Calculated properties

NaCaIrH6 [P4/nmm], (001) biaxial strain, ε = -0.8% | MS-B86bl | electron effective mass m*: 0.57 m0
Ba3SnTe3S [Cm] | r²SCAN | electron effective mass m*: 0.40 m0
Sr3TiGeO7 [I4mm] | r2SCAN+rVV10 | electron effective mass m*: 0.64 m0
Zn7STe6 [I-4m2] | PBEsol+D3 | electron effective mass m*: 0.09 m0
Ba3SrO4 [Amm2] | LDA | electron effective mass m*: 0.43 m0
mercury(II) cyanamide [P2_1/c] | rev-vdW-DF2 | electron effective mass m*: 1.25 m0
C2H4N2Se2 [P2_1/c] | HSE06+D3 | electron effective mass m*: 1.06 m0
Ba5Hf4O13 [I4/mmm], -1% uniaxial strain along [001] | PBEsol | electron effective mass m*: 0.48 m0
Mg7S2Te5 [R3m] | r²SCAN | electron effective mass m*: 0.29 m0
W4S3Se5 [Pm], +1.6% biaxial strain in the (001) plane | r2SCAN+D3(BJ) | electron effective mass m*: 0.45 m0
K2LiScBr6 [P4/mbm] | PBEsol | electron effective mass m*: 0.96 m0
CsAgS3 [C2/c], (001) biaxial strain, ε = +1% | HSE06 | electron effective mass m*: 0.57 m0
YScO4 [Cm], +0.5% biaxial strain in the (001) plane | rSCAN | electron effective mass m*: 1.60 m0
α-PbO [P4/nmm], -2% uniaxial strain along [100] | LDA | electron effective mass m*: 0.30 m0
bismuth(III) telluride [P2_1/m] | r2SCAN+D4 | electron effective mass m*: 0.14 m0; vs observed: Bi2Te3 (tetradymite, R-3m): electron mass = 0.58 m_e (density-of-states)
PbCuF4 [C2/m] | LAK | electron effective mass m*: 1.99 m0